Calculated properties

Formula  Space group  System  Theory  Remark  Result
RbNa2Ba2H5Br2  I4/mmm  -  r2SCAN meta-GGA  -  bulk modulus 24 GPa
hexagonal Zr6AuSn2  P-62m  face: (0 0 1)  r2SCAN+rVV10  -  share of the equilibrium shape on {0001} 3 %
HgW7Si14N28  P-6  -  r2SCAN meta-GGA  -  density 5.39 g/cm³; energy above competing phases 13 meV/atom; cohesive energy 6.18 eV/atom
monoclinic ErNi2B2  C2/c  H in an interstitial position  r2SCAN meta-GGA  4f moments left out  binding energy of one added H atom -0.26 eV; volume that one added H atom takes up 2.0 Å³; change of the cell's net moment with one H atom added 0.00 μB